Within r2SCAN, YTi2Mn3 (space group P4/mmm) (on the lattice of YTi2Ru3) (remark: doubtful) is found to have an electronic density of states near the Fermi level (within about 0.2 eV) of 1.058 states/eV per atom, a spin polarization near the Fermi level of -38.74 % and a largest on-site spin moment of 3.361 μ_B.

Within PBEsol, RhPb<sub>2</sub> (space group Fm-3m, No. 225) is found to have a highest zone-center phonon frequency of the computed cell of 138.6 1/cm.

Within HSE06+D3, AgAuN4Te2 (space group P-1) (+0.75% uniaxial strain along [010]) is found to have a maximum distance from Te to its first-shell neighbors of 2.680 angstrom and a strain averaged over the two transverse directions of -0.405 %.

Within PBE0, CsRbK<sub>2</sub>Au<sub>2</sub>Sb<sub>2</sub> (space group Pm, No. 6) (-1.5% biaxial strain in the (001) plane, other dimensions held) is found to have a calculated energy band gap of 2.2 eV.

Within vdW-DF3-opt1, SrPd<sub>2</sub>Ga<sub>3</sub> (space group P6/mmm, No. 191) is found to have a V/N of 18 Å^3/atom.

Within r2SCAN, chalcopyrite zinc tin phosphide (space group I-42d, No. 122) (at 2 GPa) is found to have a V/N of 22 Å^3/atom.

Within LDA, ZrTa<sub>3</sub>Si<sub>2</sub>Ge<sub>2</sub>Te<sub>4</sub> (space group Fmm2, No. 42) is found to have an electronic density of states near the Fermi level (within about 0.4 eV) of 0.418 states/eV per atom and a mixing energy relative to ZrTa<sub>3</sub>Si<sub>4</sub>Te<sub>4</sub> and ZrTa<sub>3</sub>Ge<sub>4</sub>Te<sub>4</sub> in the I4mm structure of 5.939 meV atom⁻¹.

Within r²SCAN0, K<sub>4</sub>GaI<sub>5</sub> (space group I4, No. 79) is found to have a calculated energy band gap of 4.6 eV.

ZnLaSn (space group I4/mmm, No. 139) was studied in PBEsol (remark: doubtful: the average over energy may be far from the value at the Fermi level itself, and can even change the other way), where its electronic density of states near the Fermi level (within about 0.2 eV) equals 0.510 states/eV per atom.

Within BEEF-vdW, WRuSi2 (space group P-6m2) is found to have a formation energy of -0.2 eV atom⁻¹.

W<sub>8</sub>Al<sub>3</sub>B (space group P422, No. 89) was studied in LDA, where its electronic density of states near the Fermi level (within about 0.4 eV) equals 0.650 states/eV per atom.

K<sub>2</sub>GeMoN<sub>4</sub> (space group I-4, No. 82) was studied in PBEsol, where its min. optical phonon freq. at Γ (imag. as negative) equals 78.51 1/cm, its mean high-frequency relative permittivity equals 5.378, its direction-averaged n(0) equals 2.319 and its Δn (n<sub>e</sub> − n<sub>o</sub>) equals -0.056.

Within PBEsol, BaMgTe<sub>2</sub> (space group R-3m, No. 166) is found to have a direction-averaged n(0) of 2.785.

Within MN12-SX, Si<sub>4</sub>C<sub>3</sub>Ge (space group I-42m, No. 121) (+1% uniaxial strain along [110], other dimensions held) is found to have a calculated lowest direct bandgap of 0.979 eV.

Within TM, Cs<sub>2</sub>AgPbF<sub>6</sub> (space group Fm-3m, No. 225) is found to have a formation energy of -2.3 eV atom⁻¹.

GeS2 (space group Pna21) was studied in PBEsol (remark: without LO-TO splitting), where its ω<sub>max</sub>(Γ) equals 408 1/cm.

VTl<sub>2</sub>F<sub>4</sub> (space group I4/mmm, No. 139) was studied in r2SCAN, where its total magnetic moment per atom equals 0.4 μB per atom.

Within vdW-DF3-opt2, ScZrRuCu (space group P4mm, No. 99) (remark: doubtful) is found to have an average Fermi velocity of 3.655 10⁵ m/s.

La2Al2Se (space group C2/m) was studied in PBEsol, where its electronic density of states near the Fermi level (within about 0.4 eV) equals 0.427 states/eV per atom.

Within HSE06, MgPt4PdSb (space group P4/mmm) is found to have a formation energy of -0.6 eV atom⁻¹.

LaAlIn<sub>2</sub>O<sub>6</sub> (space group R-3, No. 148) was studied in optPBE-vdW, where its min. optical phonon freq. at Γ (imag. as negative) equals 103.6 1/cm.

Within PBEsol, Cd<sub>2</sub>ZnSe<sub>3</sub> (space group I-4m2, No. 119) is found to have a V/N of 26 Å^3/atom.

Within r2SCAN, TiCuAg (space group I4mm) is found to have an electronic density of states near the Fermi level (within about 0.2 eV) of 0.392 states/eV per atom, an average Fermi velocity of 3.962 10⁵ m/s, a spin polarization near the Fermi level of 36.97 % and a largest on-site spin moment of 0.517 μ_B.

Within PET-MAD-S 1.6 (machine-learned potential), ordered HgSe<sub>0.4</sub>Te<sub>0.6</sub> (space group R3m, No. 160) (on the lattice of Cd5Se2Te3) (remark: without LO-TO splitting) is found to have an ω<sub>max</sub>(Γ) of 173 1/cm.